Calculations on TiB<sub>2</sub>O<sub>5</sub> (P2<sub>1</sub>/c, monoclinic) with r²SCAN yield a density of 3.91 g/cm³, an energy above competing phases of 85 meV/atom and a cohesive energy of 6.66 eV/atom.
Calculations on alpha-Rh<sub>2</sub>As with B3LYP yield a density of 9.80 g/cm³ and an energy above competing phases of -145 meV/atom.
With r²SCAN, we obtain for LaHf<sub>2</sub>Os<sub>2</sub> (I4/mmm, tetragonal) a density of 13.02 g/cm³, a cohesive energy of 6.96 eV/atom and a states at Fermi level of 0.874 per eV per atom.
With r²SCAN, we obtain for monoclinic Co15CuB16 (Pm, no. 6) (no spin) a density of 7.62 g/cm³, a cohesive energy of 5.68 eV/atom and a states at Fermi level of 0.215 per eV per atom.
Calculations on Cu<sub>3</sub>TaSe<sub>2</sub>S<sub>2</sub> (Pmn2<sub>1</sub>, orthorhombic) with r²SCAN yield a density of 6.10 g/cm³, an energy above competing phases of 113 meV/atom and a cohesive energy of 4.37 eV/atom.
With r²SCAN, we obtain for Ni<sub>3</sub>PdB<sub>2</sub> (Fmm2, orthorhombic) a density of 8.97 g/cm³, an energy above competing phases of 120 meV/atom, a cohesive energy of 5.24 eV/atom and a states at Fermi level of 0.55 per eV per atom.
With r2SCAN+rVV10, we obtain for CsPt<sub>2</sub>In<sub>3</sub> (P4/nmm, tetragonal) a density of 9.25 g/cm³, an energy above competing phases of 29 meV/atom, a cohesive energy of 3.96 eV/atom and a states at Fermi level of 0.38 per eV per atom.
With r²SCAN, we obtain for BaAg<sub>2</sub>GeS<sub>4</sub> (I-42m, tetragonal) a density of 4.85 g/cm³, an energy above competing phases of -33 meV/atom and a cohesive energy of 3.85 eV/atom. Measurements on it find a density of 4.898 g/cm³ (tetragonal, calculated from X-ray cell).
With r2SCAN+U, we obtain for Sr<sub>5</sub>Mn<sub>5</sub>O<sub>13</sub> (P4/m, tetragonal) a density of 5.40 g/cm³ and an energy above competing phases of 4 meV/atom.
With r²SCAN, we obtain for VW<sub>2</sub>O<sub>6</sub> (P4<sub>2</sub>/mnm, tetragonal) a density of 8.81 g/cm³, an energy above competing phases of 20 meV/atom, a cohesive energy of 6.49 eV/atom and a states at Fermi level of 0.08 per eV per atom.
With r2SCANh, we obtain for CaGa<sub>25</sub>SnAs<sub>27</sub> (R3m, rhombohedral) a density of 5.20 g/cm³ and an energy above competing phases of 41 meV/atom.
With optB86b-vdW, we obtain for BSCl (P3m1) a density of 2.59 g/cm³ and an energy above competing phases of 28 meV/atom.
Calculations on Na<sub>2</sub>Ti<sub>4</sub>O<sub>9</sub> (P-1, triclinic) with r2SCAN+rVV10 yield a density of 3.63 g/cm³, an energy above competing phases of 11 meV/atom and a cohesive energy of 6.30 eV/atom.
Calculations on Tl<sub>2</sub>Sr<sub>3</sub>Mn<sub>4</sub>O<sub>12</sub> (C2/m, monoclinic) with r²SCAN yield a density of 6.11 g/cm³, an energy above competing phases of 58 meV/atom and a cohesive energy of 4.90 eV/atom.
With r²SCAN, we obtain for Cu<sub>18</sub>Au<sub>6</sub>TlTe (Amm2, orthorhombic) a density of 11.65 g/cm³, an energy above competing phases of 39 meV/atom, a cohesive energy of 3.68 eV/atom and a states at Fermi level of 0.29 per eV per atom.
Calculations on NbMnSi (P-62m) with HSE06 yield a density of 6.49 g/cm³ and an energy above competing phases of -22 meV/atom.
Calculations on Na2Sr4Zn5Si5 (R3m) with r2SCAN+rVV10 yield a density of 3.93 g/cm³, a cohesive energy of 3.07 eV/atom and a states at Fermi level of 0.188 per eV per atom.
Calculations on VSi<sub>2</sub> (I4/mmm, tetragonal) with r²SCAN yield a density of 4.72 g/cm³, a cohesive energy of 5.06 eV/atom and a states at Fermi level of 0.378 per eV per atom. Experimentally, VSi2 (P6222) has a density of 4.6 g/cm³ (300 K).
Calculations on HfNi<sub>4</sub>As<sub>2</sub> (P4<sub>2</sub>/mnm, tetragonal) with r²SCAN yield a density of 10.26 g/cm³, an energy above competing phases of 12 meV/atom, a cohesive energy of 4.89 eV/atom and a states at Fermi level of 0.84 per eV per atom.
With r²SCAN, we obtain for HfN2 (Pa-3) a density of 10.26 g/cm³, an energy above competing phases of 511 meV/atom and a cohesive energy of 6.26 eV/atom.
Calculations on Cs2SiTe3 (C2/m) with r2SCAN+rVV10 yield a density of 4.12 g/cm³, an energy above competing phases of 39 meV/atom and a cohesive energy of 3.12 eV/atom.
Calculations on triclinic RbTaNb2O8 (P1, no. 1) with r2SCAN+rVV10 yield a density of 6.45 g/cm³, an energy above competing phases of 2 meV/atom and a cohesive energy of 6.73 eV/atom.
With r2SCAN+rVV10, we obtain for B<sub>2</sub>PoF<sub>6</sub> (P3<sub>1</sub>, trigonal) a density of 3.65 g/cm³, an energy above competing phases of 50 meV/atom and a cohesive energy of 4.90 eV/atom.
Calculations on Mg2Ti2C (P-3m1) with r²SCAN yield a density of 3.12 g/cm³, an energy above competing phases of -2 meV/atom, a cohesive energy of 4.53 eV/atom and a states at Fermi level of 0.47 per eV per atom.
Calculations on Y2AgGaO5 (P-6m2) with r²SCAN yield a density of 5.65 g/cm³ and a cohesive energy of 5.88 eV/atom.
With r²SCAN, we obtain for Mg<sub>9</sub>V<sub>2</sub>O<sub>12</sub> (C2/m, monoclinic) a density of 3.85 g/cm³, an energy above competing phases of 36 meV/atom and a cohesive energy of 5.43 eV/atom.
With r²SCAN, we obtain for Hf<sub>2</sub>N<sub>2</sub>Te (C2/c, monoclinic) a density of 9.07 g/cm³, an energy above competing phases of -44 meV/atom and a cohesive energy of 6.57 eV/atom.
With r2SCAN+rVV10, we obtain for RbLiSn<sub>2</sub> (R-3m, rhombohedral) a density of 4.22 g/cm³, a cohesive energy of 2.68 eV/atom and a states at Fermi level of 0.066 per eV per atom.
With r2SCANh, we obtain for CdGa<sub>24</sub>PbAs<sub>26</sub> (R3, rhombohedral) a density of 5.46 g/cm³ and an energy above competing phases of 19 meV/atom.
Calculations on chalcopyrite BeCN2 (I-42d) with r2SCAN+rVV10 yield a density of 3.35 g/cm³ and a cohesive energy of 5.83 eV/atom.
With r2SCAN+rVV10, we obtain for NbSe<sub>3</sub>Br (P-1, triclinic) a density of 5.09 g/cm³ and a cohesive energy of 4.01 eV/atom.
Calculations on RhPbBi (Fmmm, orthorhombic) with r²SCAN yield a density of 12.64 g/cm³, an energy above competing phases of 92 meV/atom, a cohesive energy of 3.59 eV/atom and a states at Fermi level of 0.59 per eV per atom.